DFT results

One impact of a neutral 25 eV Cl atom on bare Cu(111) (incident along the normal, aimed at a point 0.1 Å from the highest Cu atom, on a line that passes 0.10 Å from Cu at the top and 1.36 Å from Cu 2.1 Å below the top, slab at 0 K, depths below the host's highest atom, negative above it) was studied in r2SCAN molecular dynamics (remark: one trajectory, not a mean), where its projectile kinetic energy at 0.7 fs equals 26.70 eV, its projectile kinetic energy at 5.9 fs equals 27.63 eV, its projectile kinetic energy at 11 fs equals 27.86 eV, its projectile kinetic energy at 16.5 fs equals 14.89 eV, its projectile kinetic energy at 18.7 fs equals 3.72 eV and its projectile kinetic energy at 32.6 fs equals 3.49 eV.
Within r2SCAN molecular dynamics, one impact of a neutral 25 eV Ar atom on p(2×2) asymmetric-dimer model of clean Si(100) (incident at 75° from the normal, on a line that passes 1.56 Å from Si at the top and 1.55 Å from Si 0.7 Å below the top, slab at 0 K, depths below the host's highest atom, negative above it) (remark: one trajectory, not a mean) is found to have a projectile kinetic energy at 1.2 fs of 25.00 eV, a projectile kinetic energy at 7.1 fs of 25.00 eV, a projectile kinetic energy at 13 fs of 25.01 eV, a projectile kinetic energy at 18.9 fs of 25.05 eV, a projectile kinetic energy at 24.8 fs of 25.06 eV and a projectile kinetic energy at 30.7 fs of 25.00 eV.
One impact of a neutral 50 eV Ar atom on fluorinated m-HfO₂(1̄11) (18.3 F nm⁻²) after 4.6 nm⁻² O → 2 F exchanges (incident along the normal, aimed at a point 0.1 Å from the highest Hf atom, on a line that passes 1.35 Å from F 1.2 Å above the top and 1.67 Å from F 1.0 Å above the top, slab at 0 K, depths below the host's highest atom, negative above it) was studied in r2SCAN molecular dynamics (remark: one trajectory, not a mean), where its projectile kinetic energy at 28.7 fs equals 13.16 eV, its projectile kinetic energy at 36 fs equals 17.57 eV, its projectile kinetic energy at 43.1 fs equals 17.58 eV and its projectile kinetic energy at 50.1 fs equals 17.56 eV.
One impact of a neutral 50 eV Ar atom on α-quartz SiO₂(0001) with 9.7 geminal silanols per nm² after 6.3 OH per nm² were exchanged for Cl (incident along the normal, aimed at a point 0.1 Å from the highest Si atom, on a line that passes 1.97 Å from Cl 2.7 Å above the top and 1.32 Å from H 1.7 Å above the top, slab at 0 K, at the moment of the greatest force on the projectile) was studied in r2SCAN molecular dynamics (remark: the total energy wasn't well conserved; one trajectory, not a mean), where its kinetic energy of the projectile equals 12.42 eV.
Within r2SCAN molecular dynamics, one impact of a neutral 50 eV Ar atom on β-Si3N4(0001) with 6.0 NH2 and 6.0 NH per nm² (incident along the normal, on a line that passes 1.55 Å from H 0.1 Å above the top and 0.40 Å from H 0.8 Å below the top, slab at 0 K, depths below the host's highest atom, negative above it) (remark: one trajectory, not a mean) is found to have a projectile kinetic energy at 0.8 fs of 50.03 eV, a projectile kinetic energy at 5 fs of 49.91 eV, a projectile kinetic energy at 9.2 fs of 49.24 eV, a projectile kinetic energy at 13.4 fs of 46.50 eV, a projectile kinetic energy at 17.7 fs of 37.19 eV and a projectile kinetic energy at 20.3 fs of 28.31 eV.
Within r2SCAN molecular dynamics, one impact of a neutral 75 eV Ar atom on clean (110)-oriented molybdenum surface (incident along the normal, aimed at a point 0.1 Å from the highest Mo atom, on a line that passes 0.10 Å from Mo at the top and 1.47 Å from Mo 2.1 Å below the top, slab at 0 K, depths below the host's highest atom, negative above it) (remark: one trajectory, not a mean) is found to have a projectile kinetic energy at 0.7 fs of 75.03 eV, a projectile kinetic energy at 4.1 fs of 75.03 eV, a projectile kinetic energy at 7.5 fs of 74.92 eV, a projectile kinetic energy at 10.9 fs of 73.77 eV, a projectile kinetic energy at 14.5 fs of 60.26 eV and a projectile kinetic energy at 17.8 fs of 9.43 eV.
One impact of a neutral 25 eV Xe atom on clean TiN(100) surface (incident along the normal, on a line that passes 1.08 Å from N at the top and 1.12 Å from Ti 0.2 Å below the top, slab at 0 K, depths below the host's highest atom, negative above it) was studied in r2SCAN molecular dynamics (remark: one trajectory, not a mean), where its projectile kinetic energy at 60.6 fs equals 6.45 eV, its projectile kinetic energy at 102.7 fs equals 0.05 eV, its projectile kinetic energy at 175.7 fs equals 4.76 eV, its projectile kinetic energy at 198.1 fs equals 7.20 eV, its projectile kinetic energy at 216.1 fs equals 8.86 eV and its projectile kinetic energy at 250.6 fs equals 10.02 eV.
Within r2SCAN molecular dynamics, one impact of a neutral 25 eV Ar atom on (110) face of tungsten, initially clean, with 14.2 F per nm² added (incident along the normal, on a line that passes 1.68 Å from F 1.6 Å above the top and 1.37 Å from F 1.3 Å above the top, slab at 0 K, depths below the host's highest atom, negative above it) (remark: one trajectory, not a mean) is found to have a projectile kinetic energy at 1.2 fs of 25.01 eV, a projectile kinetic energy at 7.1 fs of 24.84 eV, a projectile kinetic energy at 13 fs of 23.64 eV, a projectile kinetic energy at 19.1 fs of 19.01 eV, a projectile kinetic energy at 27.1 fs of 10.79 eV and a projectile kinetic energy at 38.5 fs of 3.54 eV.
Within r2SCAN molecular dynamics, one impact of a neutral 25 eV F atom on freestanding 1LG (incident along the normal, aimed at a point 0.1 Å from the highest C atom, on a line that passes 0.10 Å from C at the top and 1.36 Å from C at the top, slab at 0 K, depths below the host's highest atom, negative above it) (remark: one trajectory, not a mean) is found to have a projectile kinetic energy at 63.1 fs of 0.40 eV.
One impact of a neutral 25 eV H atom on clean MgO(100) surface (incident along the normal, aimed at a point 0.1 Å from the highest Mg atom, on a line that passes 0.10 Å from Mg at the top and 0.09 Å from O 2.1 Å below the top, slab at 0 K, depths below the host's highest atom, negative above it) was studied in r2SCAN molecular dynamics (remark: the pseudopotentials make the closest collision's repulsion too high; one trajectory, not a mean), where its projectile kinetic energy at 5.6 fs equals 17.49 eV, its projectile kinetic energy at 6.6 fs equals 21.57 eV, its projectile kinetic energy at 7.6 fs equals 21.75 eV, its projectile kinetic energy at 8.5 fs equals 21.69 eV and its projectile kinetic energy at 9.5 fs equals 21.65 eV.
One impact of a neutral 25 eV Ar atom on WSe₂ (monolayer) (incident along the normal, aimed at a point 0.1 Å from the highest W atom, on a line that passes 1.84 Å from Se at the top and 1.87 Å from Se at the top, slab at 0 K, depths below the host's highest atom, negative above it) was studied in r2SCAN molecular dynamics (remark: one trajectory, not a mean), where its projectile kinetic energy at 45.4 fs equals 0.14 eV, its projectile kinetic energy at 63.8 fs equals 4.52 eV, its projectile kinetic energy at 77 fs equals 5.60 eV, its projectile kinetic energy at 89.3 fs equals 5.93 eV, its projectile kinetic energy at 101.4 fs equals 6.02 eV and its projectile kinetic energy at 113.5 fs equals 6.03 eV.
Within r2SCAN molecular dynamics, one impact of a neutral 50 eV Ar atom on pristine (100)-oriented Si₀.₅Ge₀.₅ surface with p(2×2)-ordered asymmetric dimers (incident at 55° from the normal, on a line that passes 0.66 Å from Si 3.0 Å below the top and 1.91 Å from Si 1.8 Å below the top, slab at 0 K, depths below the host's highest atom, negative above it) (remark: one trajectory, not a mean) is found to have a projectile kinetic energy at 26.1 fs of 47.79 eV, a projectile kinetic energy at 30.3 fs of 47.83 eV, a projectile kinetic energy at 48.3 fs of 28.68 eV, a projectile kinetic energy at 66.1 fs of 22.91 eV, a projectile kinetic energy at 116.9 fs of 3.55 eV and a projectile kinetic energy at 176.5 fs of 4.04 eV.